Simulation summary

compound  space group  case  functional  remark  result
gas-phase reaction BiCl2 → BiCl + Cl  -  -  a collision-limit estimate on ωB97M-V//PBE0-D3(BJ)  not checked against measurements; spin-orbit coupling is treated only roughly  log10 of an upper bound on the high-pressure rate constant in s⁻¹ at 200 °C -13.5; log10 of an upper bound on the high-pressure rate constant in s⁻¹ at 300 °C -8.5; log10 of an upper bound on the high-pressure rate constant in s⁻¹ at 400 °C -5.0
α-cristobalite SiO2(101) with 4.9 single silanols per nm²  -  band of the O-H stretch of OH bonded to Si (2 modes per cell) at the reacting site before the step O-H* + SiMe2(NMe2)2 → O-SiMe(NMe2)2* + CH4, 1.6 nm² cell  rev-vdW-DF2  such values missed their lab check in r2SCAN+rVV10  intensity-weighted mean harmonic frequency 3622 cm^-1
the reaction AlH3(N(CH3)3)* → AlH2(N(CH3)3)* + H* on Al-terminated RuAl(100) precovered with 1.9 tmm per nm²  -  1.07 nm² cell, tmm: trimethylenemethane  rev-vdW-DF2  -  breaking Al-H bond distance at the TS 3.84 Å; abs(ν_imag) at the TS, rigid slab 227 cm^-1; net adsorbate charge at the transition state from Bader analysis -0.55 e; E_ZPE(TS) − E_ZPE(IS) -0.08 eV
hafnium-doped SnO2 (space group P42/mnm) with 4.17% of the tin substituted (1.1×10²¹ dopant atoms/cm³)  -  neutral dopants in a periodic supercell, undoped r2SCAN lattice parameters, without SOC  TASK on r2SCAN geometries  not checked against measurements  doped-to-undoped conduction band velocity ratio at the filling level for one electron per dopant, corrected for supercell band folding 0.96; conduction-band spectral weight after unfolding, at the energy one electron per impurity atom would reach 96 %; hafnium admixture in the conduction band at the level reached if each dopant gave one electron 0.5 %; fraction of the conduction band on the replaced host atom prior to doping, at the filling level for one electron per dopant 2.3 %
SiC  F-43m  twin lamella three spacings thick on (111), both faces together, repeated every 53 Å  HSE06 on r2SCAN geometries  not checked against measurements; a shift away from the gap comes only from the repetition; not converged with the faults' spacing  computed band gap reduction 0.016 eV; valence-band offset relative to the perfect crystal (positive when the edge is higher) 0.055 eV; conduction-band-edge shift with respect to the defect-free crystal, ΔE_CBM 0.039 eV
InBr3 adsorbate on a hydroxylated α-Al2O3(0001) surface with a bridging OH coverage of 15.3 per nm²  -  molecular adsorbate, areal density 0.73 nm⁻²  rev-vdW-DF2//r2SCAN+rVV10  not checked against measurements; counts from the monomer, though the vapour can be largely dimers  energy of adsorption, negative when adsorption is favorable -2.08 eV
gas-phase dissociation MoO(NMe2)2⁻ → Mo(NMe2)2⁻ + O  -  -  ωB97M-V//ωB97X-D3(BJ)  not checked against measurements  ΔE_diss(0 K) 6.86 eV
Cl/Si(100)-(2×1) (1 ML, one Cl per dimer atom)  -  C atom (in C2H6N; bonded to 3 H and N; one of 4 alike) of reacted Sn(NMe2)4 (split into C4H12Cl2N2Sn (with Cl2 from the slab, with no bond to the surface) and 2 × C2H6N (on Si)), adsorption density 0.85 nm⁻²  HSE06 ΔSCF on r2SCAN+rVV10 geometries  not checked against measurements; other products may be lower  ΔBE(C 1s) relative to C bound to 3 H and N in TDMASn vapor -0.64 eV
thermal ALD of Al3Sc on Al/Sc-terminated Al3Sc(111) from Sc(Me-amd)Cp2, then AlCl3, then H2  -  doses: 10 Pa for 2 s then 100 Pa for 10 s then 100 Pa for 10 s, with 5 s purges, Me-amd: N,N'-dimethylacetamidinate  a mean-field microkinetic model on r2SCAN+rVV10//rev-vdW-DF2 (worse than guessing on published processes)  this model missed its lab check; the model has no sink for the precursor's carbon, so any that stays limits growth; saturation is unsure, as dense layers rebuild the surface; etching, with solid AlN favoured; that may be false, as this functional puts deposition too far uphill; not yet steady  net Al GPC at 400 °C -1.6 atoms/nm²; net Sc GPC at 400 °C -0.55 atoms/nm²
a (110) superlattice of perovskite SrTiO3 and LaScO3  -  1 and 1 cation planes in turn, stress-free, space group P21, pseudocubic axes a ≤ b, single domain at 0 K and fixed strain  DFT (LDA)  the same calculation in r2SCAN+rVV10 missed its lab check; the cell is polar, so this may be a frozen ferroelectric's response; omits the quantum motion that keeps real SrTiO3 non-polar  directionally averaged static relative permittivity ε_r 47.3; out-of-plane static dielectric constant 52.2; a-axis static dielectric constant 40.8; ε_b(0) 43.1; ε_c(0) 58.0
Hf(NEtMe)4 adsorbed on bare Ge(100), with buckled dimers (p(2×2))  -  molecular adsorbate, areal density 0.39 nm⁻²  RPBE-D3//r2SCAN+rVV10  the same calculation in r2SCAN+rVV10 missed its lab check  energy of adsorption, negative when adsorption is favorable -1.75 eV
orthorhombic TaIrSi  Pnma  geometry optimized at the r²SCAN level, axis convention b < a < c  DFT-HSE06  -  ballistic conductance per unit area across the (001) plane 0.128 ×10¹⁵ S/m²; ballistic conductance per unit area across the (100) plane 0.137 ×10¹⁵ S/m²; ballistic conductance per unit area across the (010) plane 0.179 ×10¹⁵ S/m²; ballistic conductance per unit area across the (110) plane 0.167 ×10¹⁵ S/m²; ballistic conductance per unit area across the (101) plane 0.138 ×10¹⁵ S/m²; ballistic conductance per unit area across the (011) plane 0.171 ×10¹⁵ S/m²
extra H atom at an interstitial site near the amorphous ZrO2/amorphous Al2O3 interface  -  0.6 Å from interface 1 in a-Al2O3, bonded to 1 O for q = +1 and to 2 Zr for q = -1  DFT-r2SCAN  one site in one model; the same calculation in HSE06 missed its lab check  effective correlation energy U (negative for negative-U behavior), charge state 0 -2.98 eV
amorphous TiO2 with 4.1 OH/nm²  -  tetrakis(dimethylamido)hafnium adsorbed on a full inhibitor layer of acetylacetone (enol) (bound by Hacac + OH* → C5H7O2* + H2O; 2.0 per nm²), less one molecule per cell,, supercell area of 1.46 nm²  transition-state theory on r2SCAN+rVV10  not checked against measurements; one patch of a glass that a learned potential made; with estimated vibrations  Arrhenius activation energy E_a,des for desorption of the intact molecule, T = 250 °C 1.70 eV; log10 of the prefactor of molecular desorption in s⁻¹ at 250 °C 23.9; log10 of the molecular desorption rate constant in s⁻¹ at 150 °C 3.7; log10 of the molecular desorption rate constant in s⁻¹ at 250 °C 7.6; log10 of the molecular desorption rate constant in s⁻¹ at 350 °C 10.2
zinc-blende InAs  -  Sn replacing In, net charge +1 e  DFT-r2SCAN  -  nearest-neighbor Sn–As distance (4 As atoms) 2.64 Å
Pca2₁ Hf0.5Zr0.5O2 with 6.25% Sc on cation sites, compensated by vacancies on 1.56% of O sites  -  lattice-matched to the polar phase's (001) plane under +1% biaxial strain, own minimum-energy orientation, cation disorder from a single Hf15Zr15Sc2O63 SQS  HSE06 on r2SCAN+rVV10 geometries  not checked against measurements  computed band gap E_g (counting any defect levels) 5.04 eV